Simulation summary

According to PET-MAD-S 1.6 (machine-learned potential), Zr2RuHg (P4/mmm) has a formation energy from the elements of -0.42 eV/atom.
At the PET-OMat-S (machine-learned potential) level, CaFeMnGe2 (I-4m2) shows a formation energy from the elements of -0.34 eV/atom.